BaCrF7 in P21/c by r2SCAN+U -> saturation magnetic polarisation Js 0.18 T, spin polarization at the Fermi level 100 %
PbSn2Se3 in P-3m1 by r2SCAN+rVV10 -> real part ε1 of the complex permittivity for 633 nm light 21, imaginary relative permittivity (2nk) at 633 nm 36
Sc4Pd2AuIn in R-3m by r2SCAN meta-GGA -> unscreened free-electron (Drude) plasma energy 4.43 eV, smallest principal value of unscreened ħω_p 4.03 eV, lowest plasmon energy ħω_pl 12.07 eV, −Re(ε)/Im(ε) at a wavelength of 633 nm 0.05, solar absorptance of an opaque sample 43 %, VLT (10 nm film) 46 %
Ca(VO)2(PO4)2 in Fdd2 by r2SCAN+U -> hole eff. mass (c direction) 4.0 m_e, hole effective mass along [010] 9.1 m_e, hole effective mass along the a axis 14 m_e
Gd2(SO4)3 in R-3c by r2SCAN meta-GGA -> oxygen 2p occupation number per atom 4.9, occupied O 2p band center relative to the valence band maximum -2.62 eV
MgMoO4 in P2/c by r2SCAN meta-GGA -> single-crystal elastic constant C11 199 GPa, single-crystal elastic constant C12 122 GPa, single-crystal elastic constant C13 103 GPa, single-crystal elastic constant C22 203 GPa, single-crystal elastic constant C23 104 GPa, single-crystal elastic constant C33 151 GPa
TcAl4 in Cm by r2SCAN meta-GGA -> Tc–Al nearest-neighbor distance 2.47 angstrom, closest Al–Al contact distance 2.58 angstrom
Sr2LaPtO6 in Fm-3m by r2SCAN meta-GGA -> computed band gap with SOC 0.00 eV
CuSeO4 in P21/m by r2SCAN meta-GGA -> energy separation to the next valence band of the same spin 0.04 eV
Rb4Pd3Br10 in I4/mmm by HSE06 hybrid DFT -> max abs(m) in Pd atomic spheres 0.85 μB
Sr2MgAu3In4 in P-4m2 by r2SCAN meta-GGA -> intensity reflection coefficient at 450 nm 49 %, intensity reflection coefficient at 550 nm 58 %, intensity reflection coefficient at 633 nm 65 %, intensity reflection coefficient at 650 nm 64 %
Ba4AsH5 in C2/m by r2SCAN+rVV10 -> splitting of the top two valence bands 0.33 eV
Mg2Pd8P in P4/mmm by r2SCAN meta-GGA -> palladium 4d occupation number per atom 9.4, EF-referenced center of mass of the occupied Pd 4d partial DOS -2.72 eV, phosphorus 3p occupation number per atom 3.4, EF-referenced center of mass of the occupied P 3p partial DOS -5.31 eV
NiCu3Zn4 in P4/mmm by r2SCAN meta-GGA -> Ni-site Vzz 1.76 ×10²¹ V/m², nickel electric field gradient (EFG) asymmetry parameter 0.00, abs(CQ) for Ni 6.88 MHz, position of the highest-frequency peak in the nickel NQR spectrum 3.44 MHz
CaTi2F10 in C2 by r2SCAN meta-GGA -> effective electron mass in the c direction 4.9 m_e
NaGaGe in P63/mmc by r2SCAN+SOC -> SOC-induced valence-band spin splitting 0.00 meV, linear-in-k valence-band spin-splitting parameter 0.00 eV Å, spin-orbit-induced spin splitting in the conduction band 0.00 meV, conduction-band spin-splitting constant α 0.00 eV Å
Zr3NbAl8 in R3m by r2SCAN meta-GGA -> average interband contribution to Im(ε) in the 800–2500 nm range 35
La8Ge5P in I-4 by r2SCAN meta-GGA -> cell volume per atom 29.0 Å3/atom
Y2CoAl3 in R-3m by r2SCAN meta-GGA -> Y 4d projected DOS at the Fermi level (states/eV per Y atom) 0.70, Co 3d projected DOS at the Fermi level (states/eV per Co atom) 0.56, Al 3p projected DOS at the Fermi level (states/eV per Al atom) 0.29
Ni3Mn2W(PO4)6 in P1 by r2SCAN+U -> hull distance 110 meV atom⁻¹, density ρ 3.93 g cm⁻³
Fe3CrSb2(PO4)6 in R3 by r2SCAN+U -> net magnetization 0.06 μ_B/atom
ScHfN in P3m1 by r2SCAN meta-GGA -> intensity reflection coefficient at 450 nm 35 %, intensity reflection coefficient at 550 nm 41 %, intensity reflection coefficient at 633 nm 42 %, intensity reflection coefficient at 650 nm 41 %
SrAgSn3 in I4mm by r2SCAN meta-GGA -> enthalpy of formation -0.33 eV per atom
Hg3HfSe2Cl6 in P-3m1 by HSE06 hybrid DFT -> computed minimum direct band gap 4.22 eV, computed band gap with SOC 4.09 eV, computed direct gap Eg,dir with spin-orbit coupling included 4.21 eV
Nd2Tl in P63/mmc by r2SCAN meta-GGA -> local magnetic moment on Tl excluding 4f moments -0.04 μB
K2ZnPt2O6 in C2/m by r2SCAN meta-GGA -> effective mass of electrons at an angle of 18° to [10−1] 1.3 m_e, electron effective mass me* along the b direction 1.5 m_e, effective mass of electrons at an angle of 9° to [101] 6.2 m_e
Rh2Pt9Cu in P4/mmm by r2SCAN meta-GGA -> rhodium 4d occupation number per atom 8.2, EF-referenced center of mass of the occupied Rh 4d partial DOS -2.70 eV, platinum 5d occupation number per atom 8.9, EF-referenced center of mass of the occupied Pt 5d partial DOS -3.56 eV, copper 3d occupation number per atom 9.7, EF-referenced center of mass of the occupied Cu 3d partial DOS -2.20 eV
Ba8Pt4Ag in Cm by r2SCAN meta-GGA -> DOS at the Fermi level 0.42 per eV per atom
La2RhGe3 in P6/mmm by r2SCAN meta-GGA -> average interband contribution to Im(ε) in the 800–2500 nm range 21
ScTi3Cu2 in P4mm by r2SCAN meta-GGA -> ⟨q_Bader⟩(Sc) 1.20 e, ⟨q_Bader⟩(Ti) 0.55 e, ⟨q_Bader⟩(Cu) -1.30 e
K2PuHfTe4 in P2/m by r2SCAN+rVV10 -> DOS at the Fermi level 0.47 per eV per atom
Ba2LaMnTe5 in Cmc21 by r2SCAN+rVV10 -> incompressibility 32 GPa